Computed values

tetragonal Ba₂Sr₂HfNbTi₂O₁₂ in #115
functional: r2SCAN meta-GGA
ΔE_f: -3.39 eV per atom